First-principles data

| Crystal | Case | Functional | Remark | Reaction energy (each species adsorbed separately) [eV] |
|---|---|---|---|---|
| elementary step Ru(CH$_3$C(CH)C(CH$_2$)CH$_3$)(CO)$_3$* → Ru(CO)$_3$* + CH$_3$C(CH)C(CH$_2$)CH$_3$* over the Ru(10-15) slab | - | r2SCAN+rVV10//rev-vdW-DF2 | this method puts whole depositions too far uphill | -0.18 |
| reaction C2* → 2 C* on Mo(110) precovered with 10.7 O per nm² | cell cross-section 1.12 nm^2 | optB88-vdW//rev-vdW-DF2 | not checked against measurements; the layer rearranges into a higher form than its reference, and a lower one may exist; the layer has a lower arrangement that the search missed | -1.38 |